First-principles data

| Crystal | Symmetry | Case | Theory | Remark | Result |
|---|---|---|---|---|---|
| Si(100)-(2×1) with the dangling bond of every dimer atom saturated by one H | - | C atom (in C6H18N3Ti; bonded to 3 H and N; one of 6 alike) of the adsorbed product of the step Si-H* + Ti(NMe2)4 → Si-Ti(NMe2)3* + HNMe2, at a coverage of 0.85/nm² | r²SCAN ΔSCF on r²SCAN+rVV10 geometries | not checked against measurements; the product may have lower forms | core-level C 1s binding-energy shift relative to C bonded to 3 H and N in gaseous Ti(NMe2)4, a mean over 8 such atoms 0.11 eV; initial-state part of the C 1s shift (relative to C bonded to 3 H and N in gaseous Ti(NMe2)4, a mean over 8 such atoms) 1.13 eV; final-state (screening) part of the C 1s shift (relative to C bonded to 3 H and N in gaseous Ti(NMe2)4, a mean over 8 such atoms) -1.02 eV |
| low-density amorphous InGaZnO4 (5.24 g/cm³) | - | Ga atom (bonded to 4 O; 3.77 Å from the defect) at an O vacancy with one H 2.1 Å away (charge -1; as H on metal; the missing O was bonded to 2 Ga and 1 Zn; the metals nearest to the vacant site are Ga at 1.4 Å, Ga at 1.4 Å, Zn at 1.9 Å, Ga at 3.8 Å and In at 3.8 Å) | r2SCAN | not checked against measurements; a learned potential made the glass; metals trap two of the electrons, and in HSE06 such forms are almost never as stable as charge +1; without the cell's charged background, about 0.2 eV higher per unit of positive charge; with the core hole its sign may differ | initial-state Ga 1s core-level binding energy shift relative to the Ga average in the defect-free film -0.19 eV; initial-state contribution to the Ga 1s binding energy shift, referenced to the same atom with no defect present -0.12 eV |
| bare In0.5Ga0.5As(110) | - | etch step CHF3(g) → CHF2 (on 1 As) + F (on 1 Ga) (CHF3 breaking its C-F bond), 1.46 nm² cell | r²SCAN+rVV10 | the alloy is an ordered stand-in; charges from the smooth valence density | sum of the Bader charges of the atoms from the gas phase at the TS -0.24 e; total QTAIM charge of the gas-derived atoms with the reaction products adsorbed -1.00 e |
| 4H-silicon carbide | - | N-for-C substitution adjacent to an interstitial N atom, global-minimum configuration found for each charge state | HSE06 | not checked against measurements | relaxation volume in charge state 0 9.0 Å^3; formation energy sensitivity to equibiaxial tensile strain in the (001) plane for the defect with charge 0, ∂E_form/∂ε -274 meV/%; strain sensitivity of the defect formation energy under [100] uniaxial tensile stress, signed minimum over orientations (q = 0) -176 meV/%; dE_f/dε for uniaxial stress ∥ [100] (ε > 0 in tension, q = 0, max. over orientations) 26 meV/% |
| bare (010) surface of NiSi (space group Pnma, b < a and b < c) | - | C atom (bonded to 2 C and 2 Co) of intact adsorbed dicobalt hexacarbonyl tert-butylacetylene, at a coverage of 0.44/nm² | r²SCAN+rVV10 | the thin slab distorts; the surface is metastable, as it has a lower form; partly dissociated, with a bond stretched by over 18%; a bond of the surface opens | C-C bond length (min) 1.39 Å; largest bonded C–C distance 1.53 Å; min. C-Co bond distance 2.03 Å; longest C-Co bond distance 2.08 Å; height h above the top non-H atom of the adsorbate-free slab 2.9 Å |
| rutile germanium dioxide | No. 136 | Ni-for-Ge substitution | DD-RSH-CAM | this method missed its lab check on levels | zero-phonon line energy E_ZPL for capture of a hole by the defect with charge -2 2.83 eV; lattice relaxation energy for hole capture by the -2 charge state 0.90 eV; mean phonon energy ħω for hole capture at q = -2 90 meV; S (Huang–Rhys, lower bound) for h⁺ capture at q = -2 10.0; classical activation barrier to radiationless hole capture at a centre of charge -2 1.04 eV; PL peak position for radiative hole capture by the -2 charge state 1.93 eV |
| bare W(110) | - | ordered monolayer of the phosphonic acid C11H26NO3P (R-PO(OH)2 → RPO3H* + ½ H2, R = 11-aminoundecyl), 4.04 molecules per nm², 2 per cell | rev-vdW-DF2 | this kind of calculation missed its lab check | coating thickness t (highest atom of the surface before coating to highest atom of the monolayer, H ignored) 14.4 Å |
| TaI5 + TiCl4 → TaClI4 + TiCl3I ligand-exchange transition state in the gas phase | - | spin multiplicity 1, reaction step 1/2 | ωB97X-D3(BJ) | - | Ti-I bond distance (bond that forms during the reaction) 4.49 Å; bond order (Mayer) of the Ti–I bond formed on going from reactants to products 0.00 |
| Pb-for-Ba substitution at the (100) 180° domain wall of tetragonal BaTiO3 | - | pseudomorphic to SrTiO3, q = 0, defect coordinates (0, 0, 0) referred to the non-polar parent structure, defect coverage of one per 65 Å² of wall, planar wall displacement | r²SCAN+rVV10 | not checked against measurements; the defect partly reverses its neighbours | energy barrier for the domain wall to step through the defect in the easier direction 0.268 eV; barrier to the wall stepping through the defect in the less favorable direction 0.386 eV; overall barrier to wall passage through the defect, lower-barrier direction 0.386 eV; overall barrier to wall passage through the defect, higher-barrier direction 0.386 eV |
| m-hafnium oxide | - | F-for-O substitution adjacent to a S-for-O substitution, 0 charge state, spin-1/2, at O sites with 3 and 3 Hf neighbors at average distances of 2.08 and 2.08 Å respectively, near-C1 symmetry | PBEsol on HSE06 geometries | this charge is never the stable one | sum of F atomic spin populations 0.04 electrons; sum of Hf atomic spin populations 0.64 electrons; sum of O atomic spin populations 0.30 electrons; sum of S atomic spin populations 0.02 electrons |
| B segregant at the O-terminated Cu(111)/SiO2(0001) coincidence interface (SiO2 as α-quartz) | - | solute coverage 1 atom per 0.66 nm², 4:1 coincidence cell, 0° rotation, SiO2 strained 2.8% and 2.8% | PBEsol | the same calculation in r2SCAN missed its lab check; an idealized interface, with no sites tried inside the SiO2; the fracture surfaces are metastable; the conductor would break within itself first; the bare oxygen-rich face may have a lower form | change in ideal work of separation per segregant atom, Rice-Wang thermodynamic model, segregant on the Cu fracture surface (negative if embrittling) 1.98 eV |
| elementary step AlF3* → AlF2* + F* on D0₂₃-type ZrAl3(110) with Al termination | - | - | harmonic transition-state theory on RPBE//rev-vdW-DF2 | - | 200 °C forward rate constant, log10(k/s⁻¹) 8.3; 300 °C forward rate constant, log10(k/s⁻¹) 9.1; 400 °C forward rate constant, log10(k/s⁻¹) 9.8; log₁₀(k_−1/s⁻¹), reverse step, per site with θ = 1 for each reacting adsorbate, T = 300 °C 10.9; log10 of the reactive sticking probability at 300 °C 0.0 |
| B-O hydrolysis step in the dissolution of borosilicate glass by liquid water (cluster model B(OH)2-OSi(OH)3) | - | +2 explicit H2O, pure H2O, associative, not the lowest path found | ωB97M-V/SMD//B3LYP-D4 | this method missed its lab check | activation free energy at 25 °C (largest rise from the reactants or any earlier minimum) 74.0 kJ/mol |
| cubic Y2O3 | Ia-3 | Hf on Y's site next to N on O's site, charge -1, spin 1/2, on the Y site with 6 O at a mean 2.28 Å, about C1 symmetry, nucleus: Hf with 1 N at 2.03 Å and 5 O at 2.09 to 2.35 Å, part of the defect, 3.58 Å from the atom with the most spin | PBEsol on HSE06 geometries | - | integrated spin magnetization in the atom's Voronoi volume 0.006 electrons |
| (10-14) surface of NiCl2 with one extra NiCl2 unit | - | reaction Ni(TMEDA)* + 2 Cl* → NiCl2(TMEDA)(g) (TMEDA = tetramethylethylenediamine) at the added Ni atom (originally bonded to 4 Cl), periodic surface cell, 1.44 nm² in area | rev-vdW-DF2//r²SCAN+rVV10 | not checked against measurements | E_des(etch product) 1.70 eV |
| gas-phase dissociation NbO(OH)(OiPr)2⁺ → NbO(OH)(OiPr)⁺ + OiPr | - | - | ωB97M-V//ωB97X-D3(BJ) | not checked against measurements | dissociation energy (T = 0 K) 2.61 eV |